Calculated properties

vdW-DF2 predicts that cubic potassium mercury selenide K2HgSe (Fm-3m, #225) has a formation energy from the elements of -1.0 eV atom⁻¹.
LDA predicts that monoclinic AuPS2 (Cm, #8) (remark: doubtful: it includes the strain energy of another functional's geometry) has a formation energy from the elements of -0.2 eV atom⁻¹.
r2SCAN gives trigonal Cd3Zn3S5Se (P3m1, #156) a formation energy from the elements of -0.9 eV atom⁻¹.
optB88-vdW gives tetragonal niobium germanide NbGe2 (I4/mmm, #139) a formation energy from the elements of -0.1 eV atom⁻¹. Experimentally, NbGe2 (hexagonal, P6222) has a formation enthalpy of -87.1 kJ/mol (298 K, derived from disproportionation temperature and thermodynamic data).